Task: estimate the r2SCAN result for Y2ZrCu4Si4 in Immm.
Answer: formation energy from the elements -0.6 eV/atom

Task: estimate the r2SCAN+rVV10 result for MgICl in P21/m.
Answer: formation energy from the elements -1.7 eV/atom